{"compound": "WMo3", "space_group": "Cmme", "method": "EAM (force field)", "K_0 [GPa]": 276}
{"compound": "Hg4Zn2Se2STe3", "space_group": "Pm", "method": "DFT (PBEsol)", "formation energy from the elements [eV atom⁻¹]": -0.3}
{"compound": "BePbP2", "space_group": "R3m", "method": "DFT (r2SCAN)", "volume [Å³/atom]": 21}
{"compound": "MgCd2STe2", "space_group": "I-4m2", "system": "neutral Te on the Cd site (Te_Cd), pure-element reservoirs, 30-atom supercell", "method": "SevenNet-l3i5 (machine-learned potential)", "formation energy E_f [eV]": 1.8}
{"compound": "HfO2", "space_group": "P42/nmc", "system": "Y replacing Hf (Y_Hf), biaxial ε_∥ = +0.75% on (001), doping level 1/8", "method": "DFT (PBE)", "a-axis length [Å]": 3.616, "cell parameter along the c axis [Å]": 5.247, "mean distance between the dopant and its 4 nearest neighbours [Å]": 2.281, "ΔV_atom/V_atom [%]": 0.630}
{"compound": "Fe4Co (100)", "space_group": "C2/m", "system": "film thickness 17.1 Å", "method": "MEAM (force field)", "surface energy γ [J m⁻²]": 2.4}
{"compound": "CrB", "system": "(001) film, about 7 Å thick", "method": "DFT (r2SCAN)", "remark": "doubtful", "D(E) averaged from about 0.2 eV below to about 0.2 eV above E_F [states/eV per atom]": 0.909}
{"compound": "Zr2SnGeO8", "space_group": "Immm", "method": "DFT (LDA)", "remark": "doubtful: the cell and its end members may not have kept one structure", "ZrSnO4–ZrGeO4 mixing energy (Cmmm endmembers as reference) [meV atom⁻¹]": 2.670}